Simulation summary

formula & space group & case & functional & remark & electron effective mass [electron masses] \\
\hline
triclinic CdPb$_5$S$_2$Se$_4$ & P1, no. 1 & in the unit cell of CdHg$_5$S$_2$Se$_4$ & LDA & doubtful & 0.33 \\